Computed values

collision theory for hard spheres 5 Å across run on gas-phase reaction between RhCl(CO)₂ and SiH₂ yielding the insertion product Rh(SiH₂Cl)(CO)₂ (remark: not checked against measurements; no saddle was found, and the real rate may be far lower; may be far slower at low pressure) finished: log10 of the upper-bound bimolecular rate constant in cm³/(molecule·s) at 100 °C (high-pressure limit) = -9.4, log10 of the upper-bound bimolecular rate constant in cm³/(molecule·s) at 200 °C (high-pressure limit) = -9.3, log10 of the upper-bound bimolecular rate constant in cm³/(molecule·s) at 300 °C (high-pressure limit) = -9.3, log10 of the upper-bound bimolecular rate constant in cm³/(molecule·s) at 400 °C (high-pressure limit) = -9.2
collision theory for hard spheres 5 Å across run on gas-phase reaction Si(OCH3)3(CH2CH2CH3) + Si(O)(OSiH3)3 → Si(OCH3)3(CHCH2CH3) + Si(OH)(OSiH3)3, second reactant: a molecular model of a non-bridging oxygen, which is an Si-O radical; surface modeled: silica (remark: not checked against measurements; no saddle was found, and the real rate may be far lower; a second search found a slower path, over a saddle) finished: log10 of the upper-bound bimolecular rate constant in cm³/(molecule·s) at 100 °C (high-pressure limit) = -9.6, log10 of the upper-bound bimolecular rate constant in cm³/(molecule·s) at 200 °C (high-pressure limit) = -9.6, log10 of the upper-bound bimolecular rate constant in cm³/(molecule·s) at 300 °C (high-pressure limit) = -9.5, log10 of the upper-bound bimolecular rate constant in cm³/(molecule·s) at 400 °C (high-pressure limit) = -9.5
collision theory for hard spheres 5 Å across run on gas-phase conversion of IrCl₃ to IrCl₂I via protonolysis by HI with release of HCl (remark: not checked against measurements; no saddle was found, and the real rate may be far lower) finished: log10 of the upper-bound bimolecular rate constant in cm³/(molecule·s) at 100 °C (high-pressure limit) = -9.6, log10 of the upper-bound bimolecular rate constant in cm³/(molecule·s) at 200 °C (high-pressure limit) = -9.6, log10 of the upper-bound bimolecular rate constant in cm³/(molecule·s) at 300 °C (high-pressure limit) = -9.5, log10 of the upper-bound bimolecular rate constant in cm³/(molecule·s) at 400 °C (high-pressure limit) = -9.5
collision-limit rate theory on CCSD(T)//ωB97X-D3(BJ) run on NbF₅ + TiCl₄ → NbClF₄ + TiCl₃F (gas-phase ligand exchange) (remark: not checked against measurements; no saddle was found, and the real rate may be far lower; one step's saddle wasn't found in DFT) finished: log10 of the upper-bound bimolecular rate constant in cm³/(molecule·s) at 100 °C (high-pressure limit) = -10.3, log10 of the upper-bound bimolecular rate constant in cm³/(molecule·s) at 200 °C (high-pressure limit) = -10.0, log10 of the upper-bound bimolecular rate constant in cm³/(molecule·s) at 300 °C (high-pressure limit) = -9.8, log10 of the upper-bound bimolecular rate constant in cm³/(molecule·s) at 400 °C (high-pressure limit) = -9.7
collision theory for hard spheres 5 Å across run on the gas-phase oxidative addition Ru(PhEt) + HI → RuH(PhEt)I, PhEt: ethylbenzene (remark: not checked against measurements; no saddle was found, and the real rate may be far lower; needs a change of spin, so may be far slower; may be far slower at low pressure) finished: decadic logarithm of an upper limit on the high-pressure rate constant k∞ (cm³ molecule⁻¹ s⁻¹) on the singlet potential energy surface at 100 °C = -9.6, decadic logarithm of an upper limit on the high-pressure rate constant k∞ (cm³ molecule⁻¹ s⁻¹) on the singlet potential energy surface at 200 °C = -9.6, decadic logarithm of an upper limit on the high-pressure rate constant k∞ (cm³ molecule⁻¹ s⁻¹) on the singlet potential energy surface at 300 °C = -9.5, decadic logarithm of an upper limit on the high-pressure rate constant k∞ (cm³ molecule⁻¹ s⁻¹) on the singlet potential energy surface at 400 °C = -9.5
collision-limit rate theory on r²SCAN-D4//ωB97X-D3(BJ) run on the gas-phase protolysis Rh(Me-amd)(CO)2 + HI → RhI(CO)2 + HMe-amd, HMe-amd: N,N'-dimethylacetamidine, Me-amd: N,N'-dimethylacetamidinate (remark: the same calculation in ωB97M-V missed its lab check on rates; no saddle was found, and the real rate may be far lower; the pair may be trapped as a complex) finished: log10 of the upper-bound bimolecular rate constant in cm³/(molecule·s) at 100 °C (high-pressure limit) = -10.7, log10 of the upper-bound bimolecular rate constant in cm³/(molecule·s) at 200 °C (high-pressure limit) = -10.0, log10 of the upper-bound bimolecular rate constant in cm³/(molecule·s) at 300 °C (high-pressure limit) = -9.7, log10 of the upper-bound bimolecular rate constant in cm³/(molecule·s) at 400 °C (high-pressure limit) = -9.6
collision theory for hard spheres 5 Å across run on the gas-phase oxidative addition Ru(dmbd)(CO)2 + SiH4 → RuH(SiH3)(dmbd)(CO)2, dmbd: 2,3-dimethylbutadiene (remark: not checked against measurements; no saddle was found, and the real rate may be far lower; may be far slower at low pressure) finished: log10 of the upper-bound bimolecular rate constant in cm³/(molecule·s) at 100 °C (high-pressure limit) = -9.4, log10 of the upper-bound bimolecular rate constant in cm³/(molecule·s) at 200 °C (high-pressure limit) = -9.3, log10 of the upper-bound bimolecular rate constant in cm³/(molecule·s) at 300 °C (high-pressure limit) = -9.3, log10 of the upper-bound bimolecular rate constant in cm³/(molecule·s) at 400 °C (high-pressure limit) = -9.3
collision theory for hard spheres 5 Å across run on gas-phase oxidative addition RhCp(CO) + Si2H6 → Rh(SiH3)2Cp(CO) (remark: not checked against measurements; no saddle was found, and the real rate may be far lower; may be far slower at low pressure) finished: log10 of the upper-bound bimolecular rate constant in cm³/(molecule·s) at 100 °C (high-pressure limit) = -9.5, log10 of the upper-bound bimolecular rate constant in cm³/(molecule·s) at 200 °C (high-pressure limit) = -9.4, log10 of the upper-bound bimolecular rate constant in cm³/(molecule·s) at 300 °C (high-pressure limit) = -9.4, log10 of the upper-bound bimolecular rate constant in cm³/(molecule·s) at 400 °C (high-pressure limit) = -9.4
collision-limit rate theory on CCSD(T)//ωB97X-D3(BJ) run on AlF₃ + (CH₃)₂NNH₂ → Al(CH₃N(CH₃)NH)F₂ + HF (protonolysis, gas phase) (remark: the same calculation in ωB97M-V missed its lab check on rates; no saddle was found, and the real rate may be far lower; the pair may be trapped as a complex) finished: log10 of the upper-bound bimolecular rate constant in cm³/(molecule·s) at 100 °C (high-pressure limit) = -18.0, log10 of the upper-bound bimolecular rate constant in cm³/(molecule·s) at 200 °C (high-pressure limit) = -16.3, log10 of the upper-bound bimolecular rate constant in cm³/(molecule·s) at 300 °C (high-pressure limit) = -15.2, log10 of the upper-bound bimolecular rate constant in cm³/(molecule·s) at 400 °C (high-pressure limit) = -14.4
collision theory for hard spheres 5 Å across run on the gas-phase oxidative addition Ru(cod)(CO)2 + SiH4 → RuH(SiH3)(cod)(CO)2, cod: 1,5-cyclooctadiene (remark: not checked against measurements; no saddle was found, and the real rate may be far lower; may be far slower at low pressure) finished: log10 of the upper-bound bimolecular rate constant in cm³/(molecule·s) at 100 °C (high-pressure limit) = -9.4, log10 of the upper-bound bimolecular rate constant in cm³/(molecule·s) at 200 °C (high-pressure limit) = -9.3, log10 of the upper-bound bimolecular rate constant in cm³/(molecule·s) at 300 °C (high-pressure limit) = -9.3, log10 of the upper-bound bimolecular rate constant in cm³/(molecule·s) at 400 °C (high-pressure limit) = -9.3
collision theory for hard spheres 5 Å across run on gas-phase oxidative addition Rh(EtCp) + H2 → RhH2(EtCp) (remark: not checked against measurements; no saddle was found, and the real rate may be far lower; needs a change of spin, so may be far slower; may be far slower at low pressure) finished: decadic logarithm of an upper limit on the high-pressure rate constant k∞ (cm³ molecule⁻¹ s⁻¹) on the singlet potential energy surface at 100 °C = -8.8, decadic logarithm of an upper limit on the high-pressure rate constant k∞ (cm³ molecule⁻¹ s⁻¹) on the singlet potential energy surface at 200 °C = -8.8, decadic logarithm of an upper limit on the high-pressure rate constant k∞ (cm³ molecule⁻¹ s⁻¹) on the singlet potential energy surface at 300 °C = -8.7, decadic logarithm of an upper limit on the high-pressure rate constant k∞ (cm³ molecule⁻¹ s⁻¹) on the singlet potential energy surface at 400 °C = -8.7
collision theory for hard spheres 5 Å across run on the gas-phase insertion NbBr5 + SiF2 → Nb(SiBrF2)Br4 (remark: not checked against measurements; no saddle was found, and the real rate may be far lower; may be far slower at low pressure) finished: log10 of the upper-bound bimolecular rate constant in cm³/(molecule·s) at 100 °C (high-pressure limit) = -9.5, log10 of the upper-bound bimolecular rate constant in cm³/(molecule·s) at 200 °C (high-pressure limit) = -9.5, log10 of the upper-bound bimolecular rate constant in cm³/(molecule·s) at 300 °C (high-pressure limit) = -9.4, log10 of the upper-bound bimolecular rate constant in cm³/(molecule·s) at 400 °C (high-pressure limit) = -9.4
collision-limit rate theory on r²SCAN-D4//ωB97X-D3(BJ) run on the gas-phase ligand exchange CuCl + BH3 → CuH + BH2Cl (remark: not checked against measurements; no saddle was found, and the real rate may be far lower) finished: log10 of the upper-bound bimolecular rate constant in cm³/(molecule·s) at 100 °C (high-pressure limit) = -10.3, log10 of the upper-bound bimolecular rate constant in cm³/(molecule·s) at 200 °C (high-pressure limit) = -10.0, log10 of the upper-bound bimolecular rate constant in cm³/(molecule·s) at 300 °C (high-pressure limit) = -9.9, log10 of the upper-bound bimolecular rate constant in cm³/(molecule·s) at 400 °C (high-pressure limit) = -9.7
collision-limit rate theory on r²SCAN-D4//ωB97X-D3(BJ) run on HfI₄ + Al(CH₃)₂Cl → HfClI₃ + Al(CH₃)₂I (gas-phase ligand exchange) (remark: not checked against measurements; no saddle was found, and the real rate may be far lower) finished: log10 of the upper-bound bimolecular rate constant in cm³/(molecule·s) at 100 °C (high-pressure limit) = -9.6, log10 of the upper-bound bimolecular rate constant in cm³/(molecule·s) at 200 °C (high-pressure limit) = -9.6, log10 of the upper-bound bimolecular rate constant in cm³/(molecule·s) at 300 °C (high-pressure limit) = -9.5, log10 of the upper-bound bimolecular rate constant in cm³/(molecule·s) at 400 °C (high-pressure limit) = -9.5
collision-limit rate theory on ωB97M-V//ωB97X-D3(BJ) run on TiI₄ + AlH(CH₃)₂ → TiHI₃ + Al(CH₃)₂I (gas-phase ligand exchange) (remark: not checked against measurements; no saddle was found, and the real rate may be far lower) finished: log10 of the upper-bound bimolecular rate constant in cm³/(molecule·s) at 100 °C (high-pressure limit) = -9.5, log10 of the upper-bound bimolecular rate constant in cm³/(molecule·s) at 200 °C (high-pressure limit) = -9.5, log10 of the upper-bound bimolecular rate constant in cm³/(molecule·s) at 300 °C (high-pressure limit) = -9.4, log10 of the upper-bound bimolecular rate constant in cm³/(molecule·s) at 400 °C (high-pressure limit) = -9.4
collision-limit rate theory on ωB97M-V//ωB97X-D3(BJ) run on the gas-phase ligand exchange ScBr3 + AlH3 → ScHBr2 + AlH2Br (remark: not checked against measurements; no saddle was found, and the real rate may be far lower; the pair may be trapped as a complex) finished: log10 of the upper-bound bimolecular rate constant in cm³/(molecule·s) at 100 °C (high-pressure limit) = -15.4, log10 of the upper-bound bimolecular rate constant in cm³/(molecule·s) at 200 °C (high-pressure limit) = -13.7, log10 of the upper-bound bimolecular rate constant in cm³/(molecule·s) at 300 °C (high-pressure limit) = -12.6, log10 of the upper-bound bimolecular rate constant in cm³/(molecule·s) at 400 °C (high-pressure limit) = -11.8
collision-limit rate theory on PBE0-D3(BJ)//ωB97X-D3(BJ) run on RhCl(CO)₂ + HN(CH₃)₂ → Rh(N(CH₃)₂)(CO)₂ + HCl (protonolysis, gas phase) (remark: the same calculation in ωB97M-V missed its lab check on rates; no saddle was found, and the real rate may be far lower; the pair may be trapped as a complex) finished: log10 of the upper-bound bimolecular rate constant in cm³/(molecule·s) at 100 °C (high-pressure limit) = -19.9, log10 of the upper-bound bimolecular rate constant in cm³/(molecule·s) at 200 °C (high-pressure limit) = -18.0, log10 of the upper-bound bimolecular rate constant in cm³/(molecule·s) at 300 °C (high-pressure limit) = -16.7, log10 of the upper-bound bimolecular rate constant in cm³/(molecule·s) at 400 °C (high-pressure limit) = -15.8
collision theory for hard spheres 5 Å across run on the gas-phase oxidative addition Ir(C2H4)Cp + HI → IrH(C2H4)CpI (remark: not checked against measurements; no saddle was found, and the real rate may be far lower; may be far slower at low pressure) finished: log10 of the upper-bound bimolecular rate constant in cm³/(molecule·s) at 100 °C (high-pressure limit) = -9.6, log10 of the upper-bound bimolecular rate constant in cm³/(molecule·s) at 200 °C (high-pressure limit) = -9.6, log10 of the upper-bound bimolecular rate constant in cm³/(molecule·s) at 300 °C (high-pressure limit) = -9.5, log10 of the upper-bound bimolecular rate constant in cm³/(molecule·s) at 400 °C (high-pressure limit) = -9.5
collision-limit rate theory on CCSD(T)//ωB97X-D3(BJ) run on MoO₂I₂ + Al(CH₃)₂Cl → MoO₂ClI + Al(CH₃)₂I (gas-phase ligand exchange) (remark: not checked against measurements; no saddle was found, and the real rate may be far lower) finished: log10 of the upper-bound bimolecular rate constant in cm³/(molecule·s) at 100 °C (high-pressure limit) = -11.9, log10 of the upper-bound bimolecular rate constant in cm³/(molecule·s) at 200 °C (high-pressure limit) = -11.3, log10 of the upper-bound bimolecular rate constant in cm³/(molecule·s) at 300 °C (high-pressure limit) = -10.9, log10 of the upper-bound bimolecular rate constant in cm³/(molecule·s) at 400 °C (high-pressure limit) = -10.6
collision-limit rate theory on PW6B95-D3(BJ)//ωB97X-D3(BJ) run on abstraction SiH₄(g) + Br(g) → SiH₃(g) + HBr(g) (remark: no saddle was found, and the real rate may be far lower) finished: log10 of the upper-bound bimolecular rate constant in cm³/(molecule·s) at 100 °C (high-pressure limit) = -10.2, log10 of the upper-bound bimolecular rate constant in cm³/(molecule·s) at 200 °C (high-pressure limit) = -9.7, log10 of the upper-bound bimolecular rate constant in cm³/(molecule·s) at 300 °C (high-pressure limit) = -9.5, log10 of the upper-bound bimolecular rate constant in cm³/(molecule·s) at 400 °C (high-pressure limit) = -9.3
collision theory for hard spheres 5 Å across run on the gas-phase oxidative addition Ir(acac)(CO) + H2 → IrH2(acac)(CO), acac: acetylacetonate (remark: not checked against measurements; no saddle was found, and the real rate may be far lower; may be far slower at low pressure) finished: log10 of the upper-bound bimolecular rate constant in cm³/(molecule·s) at 100 °C (high-pressure limit) = -8.8, log10 of the upper-bound bimolecular rate constant in cm³/(molecule·s) at 200 °C (high-pressure limit) = -8.8, log10 of the upper-bound bimolecular rate constant in cm³/(molecule·s) at 300 °C (high-pressure limit) = -8.7, log10 of the upper-bound bimolecular rate constant in cm³/(molecule·s) at 400 °C (high-pressure limit) = -8.7
collision-limit rate theory on CCSD(T)//ωB97X-D3(BJ) run on YCl₃ + Al(CH₃)₃ → Y(CH₃)Cl₂ + Al(CH₃)₂Cl (gas-phase ligand exchange) (remark: not checked against measurements; no saddle was found, and the real rate may be far lower; the pair may be trapped as a complex) finished: log10 of the upper-bound bimolecular rate constant in cm³/(molecule·s) at 100 °C (high-pressure limit) = -17.0, log10 of the upper-bound bimolecular rate constant in cm³/(molecule·s) at 200 °C (high-pressure limit) = -15.0, log10 of the upper-bound bimolecular rate constant in cm³/(molecule·s) at 300 °C (high-pressure limit) = -13.7, log10 of the upper-bound bimolecular rate constant in cm³/(molecule·s) at 400 °C (high-pressure limit) = -12.8
collision theory for hard spheres 5 Å across run on MoO₂I₂ + AlH(CH₃)₂ → MoH(O)₂I + Al(CH₃)₂I (gas-phase ligand exchange) (remark: not checked against measurements; no saddle was found, and the real rate may be far lower; the pair may be trapped as a complex) finished: log10 of the upper-bound bimolecular rate constant in cm³/(molecule·s) at 100 °C (high-pressure limit) = -9.5, log10 of the upper-bound bimolecular rate constant in cm³/(molecule·s) at 200 °C (high-pressure limit) = -9.5, log10 of the upper-bound bimolecular rate constant in cm³/(molecule·s) at 300 °C (high-pressure limit) = -9.4, log10 of the upper-bound bimolecular rate constant in cm³/(molecule·s) at 400 °C (high-pressure limit) = -9.4
collision-limit rate theory on CCSD(T)//ωB97X-D3(BJ) run on the gas-phase ligand exchange HfF4 + AlI3 → HfF3I + AlFI2 (remark: not checked against measurements; no saddle was found, and the real rate may be far lower; the pair may be trapped as a complex) finished: log10 of the upper-bound bimolecular rate constant in cm³/(molecule·s) at 100 °C (high-pressure limit) = -9.8, log10 of the upper-bound bimolecular rate constant in cm³/(molecule·s) at 200 °C (high-pressure limit) = -9.7, log10 of the upper-bound bimolecular rate constant in cm³/(molecule·s) at 300 °C (high-pressure limit) = -9.7, log10 of the upper-bound bimolecular rate constant in cm³/(molecule·s) at 400 °C (high-pressure limit) = -9.7